Calculated properties

[r2SCAN meta-GGA] Pd3NiGa4 in R3: lattice constant a = 6.876 Å, lattice constant c = 8.304 Å
[SevenNet-l3i5 (machine-learned potential)] MgAg2GeTe4 in I-42m: V/N = 33.0 Å^3/atom
[SCAN+rVV10] NbMo4(100) surface in I4/m, tetragonal, thickness t = 10.6 Å (remark: doubtful: it includes the strain energy of another functional's geometry): surface energy γ = 3.53 J/m2
[PET-OMAD-S+D3(BJ) (machine-learned potential)] PbHgZnS3 in C2, monoclinic: Debye temperature (elastic) = 205.6 K
[r2SCAN meta-GGA] Ta8W in I4/mmm, tetragonal: electronic DOS in a window of about ±0.4 eV centered on the Fermi energy = 1.161 states/eV per atom
[HSE06 hybrid DFT] Cs4PdPtTe4 in C2/m, monoclinic: V/N = 38.9 Å^3/atom
[DFT-LDA] AgSn4Se5(100) surface in I4/m, tetragonal, thickness t = 9.2 Å: workfunction = 4.79 eV
[r2SCAN meta-GGA] CaAgAsO4(100) surface in I-4, tetragonal, thickness t = 8.4 Å (remark: doubtful: it includes the strain energy of another functional's geometry): surface energy γ = 0.56 J/m2
[HSE06 hybrid DFT] La2RuPt3As4 in P-4m2, tetragonal, V_As (q = 0) (site 3 of 3), simulation box of 30 atoms: electronic DOS in a window of about ±0.4 eV centered on the Fermi energy = 0.377 states/eV per atom
[r2SCAN meta-GGA] Ti5In2Bi in I4/mmm, (100) surface, 6.3 Å film: surface energy γ = 1.38 J/m2
[HSE06 hybrid DFT] RbAgF2(10-10) surface in R-3m, rhombohedral, thickness t = 7.1 Å: electron affinity (EA) = 2.70 eV
[r2SCAN meta-GGA] RuGeSi(001) surface in P4/nmm, tetragonal, thickness t = 5.4 Å: mean nearest-neighbor separation = 2.521 Å, slab thickness between the outermost nuclei = 3.888 Å, shortest nearest-neighbor distance = 2.366 Å
[HSE06 hybrid DFT] Pb4SnSe2Te3(010) surface in C2/m, monoclinic, thickness t = 4.4 Å: calculated Eg^dir = 1.782 eV
[BEEF-vdW] HfZrGa6 in P4/mmm, tetragonal, Al_Ga (next to 8 Ga and 4 Hf), 1/24 substitution: electronic DOS in a window of about ±0.4 eV centered on the Fermi energy = 0.402 states/eV per atom
[PET-OMat-S (machine-learned potential)] Sc5HfN6 in C2/m, monoclinic: bulk modulus = 207 GPa
[DD-r²SCANH] GaNbO4 in C2/m, monoclinic, Zn_Ga, 25% Zn substitution: calculated maximum gap around the Fermi energy = 3.213 eV, calculated energy gap between occupied and unoccupied states = 2.828 eV, total magnetic moment per cell = 1 μ_B, maximum atom-resolved spin moment = 0.792 μ_B
[DD-RSH-CAM] Ba2PbB6O12 in R-3, rhombohedral, Pb_Ba (q = 0), simulation box of 42 atoms: calculated maximum gap around the Fermi energy = 6.583 eV, calculated energy gap between occupied and unoccupied states = 6.583 eV
[r2SCAN meta-GGA] Ta8Co3NiAl12 in R-3m, rhombohedral: mass per unit volume = 9.544 g/cc, mean nearest-neighbor separation = 2.588 Å, lattice constant a = 10.13 Å, lattice constant c = 11.78 Å, mean interatomic distance between nickel and its 6 nearest neighbouring atoms = 2.457 Å, mean interatomic distance between cobalt and its 6 nearest neighbouring atoms = 2.445 Å
[r2SCAN meta-GGA] Ba2SiGeTe6 in P1: formation energy from the elements = -0.86 eV atom⁻¹
[HISS] Sr5CaZn6(010) surface in Cmmm, orthorhombic, thickness t = 8.0 Å (remark: doubtful: it includes the strain energy of another functional's geometry): surface energy γ = 0.57 J/m2
[r2SCAN meta-GGA] BaZrO3(10-10) surface in R-3c, rhombohedral, thickness t = 6.8 Å: ionisation energy = 5.75 eV
[BEEF-vdW] Mn5Ga6(010) surface in Immm, orthorhombic, thickness t = 9.2 Å: workfunction = 4.30 eV
[DFT (PBEsol)] BaPtS6 in P-1, triclinic, Pt_S (q = 0) (next to 1 Pt and 1 S), 24-atom host supercell, chemical potentials taken from the elemental phases: defect formation enthalpy ΔHf = 1.41 eV
[r2SCAN meta-GGA] NiCr2S4 in C2/m, monoclinic (remark: doubtful): V/N = 16.6 Å^3/atom
[HSEsol] CsZnBr3(001) surface in C2/m, monoclinic, thickness t = 11.6 Å: ionisation energy = 7.25 eV
[HSE06 hybrid DFT] Pd3Te2(010) surface in Ibam, orthorhombic, thickness t = 10.9 Å: electronic DOS in a window of about ±0.2 eV centered on the Fermi energy = 0.511 states/eV per atom
[optB88-vdW] CdIn2SeTe3 in P1, triclinic, In_Se (q = 0), 35-atom host supercell, chemical potentials taken from the elemental phases (remark: doubtful: it includes the strain energy of another functional's geometry): defect formation enthalpy ΔHf = 2.18 eV
[DFT (PBEsol)] Fe5Ge in P-3m1, (11-20) surface, 6.0 Å film: surface energy γ = 2.44 J/m2
[BEEF-vdW] Sc14HfTi in Amm2, orthorhombic, V_Sc (q = 0) (site 1 of 7), 32-atom host supercell, chemical potentials taken from the elemental phases: defect formation enthalpy ΔHf = 1.80 eV
[optB88-vdW] In3AlP2Sb2 in Fmm2, neutral Sb vacancy, 32-atom cell, from the pure elements (remark: doubtful: it includes the strain energy of another functional's geometry): defect formation enthalpy ΔHf = 1.54 eV
[DFT (PBEsol)] Pd6AlSn2 in P-62m (remark: without LO-TO splitting): top zone-centre optical mode = 351 cm-1
[DFT (PBEsol)] MgZnS2 in I-42d, neutral Mg-on-Zn antisite, 32-atom cell, from the pure elements: defect formation enthalpy ΔHf = -1.15 eV